First-principles data

Calculations on CeNiSn (Pnma) (started as Pna21) with LAK yield a density of states within about 0.4 eV of the Fermi level of 1.597 states/eV per atom. Calculations on C5Si7 (P3m1) (+3.6% shear deformation between [1-100] and [0001]) with DFT (PBEsol) yield a density of states within about 0.4 eV of the Fermi level of 0.181 states/eV per atom, an energy relative to the unstrained cell of 4.338 meV/atom and a shear stress of 3.286 GPa. Calculations on intermetallic Au2CuInSn4 (Pmn2_1) (1.5 GPa) with rSCAN yield a density of states within about 0.4 eV of the Fermi level of 0.367 states/eV per atom. With DFT (r2SCAN), we obtain for Al8C3Sn3 (C2/m) (remark: doubtful: the k-mesh, or the interpolation on it, may be too coarse) a density of states within about 0.4 eV of the Fermi level of 0.229 states/eV per atom. Calculations on TiMoTe4 (P-3m1) (-2% biaxial strain in the (0001) plane) with rev-vdW-DF2 yield a density of states within about 0.4 eV of the Fermi level of 0.498 states/eV per atom and a mean in-plane stress, positive in tension of -2.043 GPa. With DFT (PBEsol), we obtain for Ca5Bi3 (P63/mcm) a density of states within about 0.4 eV of the Fermi level of 0.321 states/eV per atom. Calculations on PbNbO3 (lead niobium oxide) (I4/m) with DFT (PBE) yield a density of states within about 0.4 eV of the Fermi level of 0.283 states/eV per atom. With PBE+D3(BJ), we obtain for ordered W0.5Mo0.5Te2 (P2_1/m) (under uniaxial strain of +4.5% in the [100] direction) a density of states within about 0.4 eV of the Fermi level of 0.387 states/eV per atom, an energy relative to the unstrained cell of 19.45 meV/atom and a uniaxial stress, positive in tension of 5.504 GPa. Calculations on ordered Ta0.5Nb0.5C (P-6) (+2.25% [0001] uniaxial strain, lateral dimensions fixed) with AM05 yield a density of states within about 0.4 eV of the Fermi level of 0.563 states/eV per atom. With DFT (r2SCAN), we obtain for intermetallic Ti3Ta2Al11 (P4mm) a density of states within about 0.4 eV of the Fermi level of 0.367 states/eV per atom. With DFT (PBEsol), we obtain for ordered Zr0.8Hf0.2Se2 (Immm) a density of states within about 0.4 eV of the Fermi level of 0.691 states/eV per atom. With DFT (PBE), we obtain for ordered TiGe0.5Si1.5 (C222) (under uniaxial strain of +0.75% in the [001] direction) (remark: doubtful: the average over energy may be far from the value at the Fermi level itself, and can even change the other way) a density of states within about 0.4 eV of the Fermi level of 0.373 states/eV per atom. Calculations on intermetallic ThCo3 (R-3m) with DFT (r2SCAN) yield a density of states within about 0.4 eV of the Fermi level of 1.083 states/eV per atom, a spin polarisation near the Fermi level of -57.59 % and a largest spin moment on one atom of 1.333 μB. Calculations on NbGeC2 (P3m1) with DFT (PBEsol) yield a density of states within about 0.4 eV of the Fermi level of 0.226 states/eV per atom. Calculations on LiNbSe3 (lithium niobium selenide) (C2/c) with DFT (PBEsol) yield a density of states within about 0.4 eV of the Fermi level of 0.327 states/eV per atom and an energy relative to the C2/m order of 36.02 meV/atom. With WC, we obtain for CdMnSe2 (R-3m) a density of states within about 0.4 eV of the Fermi level of 0.165 states/eV per atom and a largest spin moment on one atom of 4.299 μB. With LDA (VWN), we obtain for MgVPCl (P4/mmm) ((001) in-plane biaxial strain of -1.5%) (remark: doubtful) a density of states within about 0.4 eV of the Fermi level of 0.722 states/eV per atom. With PW91, we obtain for Sn (Pm-3m) a density of states within about 0.4 eV of the Fermi level of 0.584 states/eV per atom and a highest zone-centre vibration of the computed cell of 108.2 cm⁻¹. Calculations on PdTeSe (P2_1/c) (under uniaxial strain of -0.8% in the [001] direction) with DFT (LDA) yield a density of states within about 0.4 eV of the Fermi level of 0.553 states/eV per atom. With DFT (PBE), we obtain for intermetallic CaCdZn10 (P6/mmm) (under uniaxial strain of +1.2% in the [11-20] direction) a density of states within about 0.4 eV of the Fermi level of 0.364 states/eV per atom and a uniaxial stress, positive in tension of 0.024 GPa. Calculations on intermetallic TiTaNbCo9 (P4mm) with DFT (LDA) yield a density of states within about 0.4 eV of the Fermi level of 1.153 states/eV per atom. With PBE+D3(BJ), we obtain for Mo2VSnS8 (molybdenum vanadium tin sulfide) (P-6m2) a density of states within about 0.4 eV of the Fermi level of 0.205 states/eV per atom, a spin polarisation near the Fermi level of -23.07 % and a largest spin moment on one atom of 0.662 μB. With r2SCAN+D3(BJ), we obtain for Mo4Se3Te5 (Pm) (remark: doubtful: the average over energy may be far from the value at the Fermi level itself, and can even change the other way) a density of states within about 0.4 eV of the Fermi level of 0.284 states/eV per atom. With DFT (PBE), we obtain for PdNi7Ge7Si (Pm) (+1.6% biaxial strain in the (001) plane, other dimensions held) a density of states within about 0.4 eV of the Fermi level of 0.358 states/eV per atom, an energy relative to the unstrained cell of 6.602 meV/atom and a mean in-plane stress, positive in tension of 4.658 GPa. Calculations on Ta3SnTe6 (tantalum tin telluride) (P6_3/mcm) with WC (remark: doubtful) yield a density of states within about 0.4 eV of the Fermi level of 0.374 states/eV per atom. With DFT (PBE), we obtain for Pb3ZrPtS7 (lead zirconium platinum sulfide) (I4mm) a density of states within about 0.4 eV of the Fermi level of 0.300 states/eV per atom. With DFT (PBEsol), we obtain for intermetallic AgCu5Sn6 (P-3m1) a density of states within about 0.4 eV of the Fermi level of 0.326 states/eV per atom. With DFT (PBE), we obtain for intermetallic CoNiAl2 (Imm2) a density of states within about 0.4 eV of the Fermi level of 0.541 states/eV per atom, a spin polarisation near the Fermi level of -1.40 % and a largest spin moment on one atom of 0.495 μB. Calculations on TaSi3C4 (P3m1) (under uniaxial strain of -0.8% in the [11-20] direction) with GFN1-xTB (tight binding) yield a density of states within about 0.4 eV of the Fermi level of 0.265 states/eV per atom. Calculations on Ag5CuSn6 (P-3m1) (-1% biaxial strain in the (0001) plane) with vdW-DF-cx yield a density of states within about 0.4 eV of the Fermi level of 0.356 states/eV per atom and a mean in-plane stress, positive in tension of -1.261 GPa. Calculations on Si3C (P3m1) (4.5 GPa) with DFT (PBE) yield a density of states within about 0.4 eV of the Fermi level of 0.270 states/eV per atom. With DFT (PBEsol), we obtain for Ta3CN2 (Cm) a density of states within about 0.4 eV of the Fermi level of 0.232 states/eV per atom and an energy relative to the Amm2 order of -0.112 meV/atom.